r2SCAN run on Zn5CdS3Se3 in R3, rhombohedral, neutral S vacancy (site 2 of 3), 24-atom supercell finished: computed width of the largest electronic gap close to E_F = 1.906 eV, computed HOMO-LUMO gap = 1.906 eV
r2SCAN+rVV10 run on Hf2MgO5 in Cmcm, orthorhombic (remark: doubtful: it includes the strain energy of another functional's geometry) finished: formation energy from the elements = -3.70 eV atom⁻¹
MS1 run on Cu3KRb2As2 in R-3m, rhombohedral finished: average volume per atom = 27.2 Å3/atom
GAM run on ScYCTe in P6_3mc, hexagonal finished: density of states N(E) averaged over approximately E_F ± 0.2 eV = 0.279 states/eV per atom
PBEsol run on Nb2Ta(001) surface in I4/mmm, tetragonal, 14.8 Å thin film finished: work function Φ = 3.77 eV
HISS run on Sn2HfSc3C2(11-20) surface in P3m1, trigonal, 6.7 Å thin film (remark: doubtful: it includes the strain energy of another functional's geometry) finished: E_surf = 1.80 J/m²
HSE06 run on PtGaSi in P4/nmm, neutral Si-on-Ga antisite, 24-atom cell, from the pure elements (remark: doubtful: it includes the strain energy of another functional's geometry) finished: E_form = 0.24 eV
HSEsol run on Mn6ZrGe6 in P6/mmm, hexagonal, Ga-for-Ge substitution (site 2 of 3), dopant: Ga, 5.56% (remark: doubtful: the cell isn't fully relaxed) finished: density of states N(E) averaged over approximately E_F ± 0.4 eV = 0.448 states/eV per atom, spin polarization near E_F = -31.39 %, M_tot per cell = 61.34 μ_B, maximum local spin moment = 3.652 μ_B